DFT results

| compound | case | theory | vibrational frequency of H in the fixed host (lower of two modes across the path) [cm⁻¹] | vibrational frequency of H in the fixed host (higher of two modes across the path) [cm⁻¹] |
|---|---|---|---|---|
| the transition state for diffusion of H into the Si-terminated MnP-type RhSi(011) surface | axes b < a < c, the most weakly bound atom of an adsorbed layer of 10.1 H atoms/nm² (8 per cell), with the others left on the surface, between its most stable site on the surface and that up to 2.15 Å deep | rev-vdW-DF2 | 1392 | 1716 |